We ran HISS on Al on the Si site adjacent to the C vacancy (Al_{Si}–V_{C}) in 4H-silicon carbide (h site of C, k site of Si, net magnetization 0 μB in the +1 charge state and 1 μB in the 0 charge state, +1 charge state in a metastable structure) (remark: such barriers missed their lab check, and real ones can be far lower) and found that its Marcus barrier height for electron trapping at the defect with charge +1 is 0.40 eV, its hole capture barrier Eb (classical, CCD, initial charge state q = 0) is 1.60 eV and its Marcus activation energy for hole capture by the defect in charge state 0 is 1.60 eV.

When F on the O site adjacent to the Ga vacancy (F_{O}–V_{Ga}) in monoclinic gallium oxide (CN(Ga site) = 4 O at 1.84 Å on average, CN(O site) = 3 Ga at 1.91 Å on average, total moment 2 μ_B in the 0 charge state and 1 μ_B in the -1 charge state) is calculated with DD-r²SCAN (remark: the carrier changes its orbital on the way; the host also self-traps holes; such barriers missed their lab check, and real ones can be far lower), the Marcus activation energy for hole capture by the defect in charge state -1 is 0.04 eV.